Q: What does r2SCAN with half a core hole give for an O atom (neighbours Zn at 1.97 Å (which has 5 O), Zn at 2.02 Å (4 O), Zn at 2.05 Å (4 O), Zn at 2.15 Å (5 O)) in a-InZnO (In:Zn = 1:5) (melt-quench model no. 3, without defects, 1 eV smearing, energy calibration from the experimental ZnO peak position) (remark: not checked against measurements; a learned potential made the glass)?
A: The σ_peak (O K-edge absorption, 1st of 4 peaks) is 1.12 Mb, the O K-edge XAS intensity at the top of peak 2 of 4 (as a cross section) is 0.83 Mb, the oxygen K-edge X-ray absorption cross section at peak 3 of 4 is 0.62 Mb and the O K-edge XAS intensity at the top of peak 4 of 4 (as a cross section) is 0.66 Mb.

Task: estimate the r2SCAN on HSE06 geometries result for Ti replacing Hf complexed with Mg replacing Hf in m-hafnium dioxide (charge -1, spin 1/2, about C1 symmetry, nucleus: Mg with 6 O at 2.09 to 2.28 Å, part of the defect, 2.16 Å from the atom with the most spin) (remark: this charge is never the stable one; the isotropic part lacks core polarization).
Answer: isotropic HFCC of magnesium-25 2.20 MHz and ²⁵Mg axial hyperfine parameter b (A∥ = a + 2b) -0.20 MHz

Q: What does r2SCAN+rVV10//rev-vdW-DF2 give for OCHCC(O)O(ads) → CC(O)O(ads) + HCO(ads) on Ir(100) (remark: not checked against measurements)?
A: The energy change of the surface reaction, each species adsorbed on its own is 0.24 eV.

Task: estimate the RPBE//r2SCAN+rVV10 result for the reaction S(g) → S(surface) on initially bare Al(100), after adsorbing 9.4 S per nm² (1.27 nm² cell) (remark: r2SCAN+rVV10 missed its lab check; a rebuilt layer, which a real surface needn't reach).
Answer: cumulative average reaction energy up to this coverage, starting from zero -4.40 eV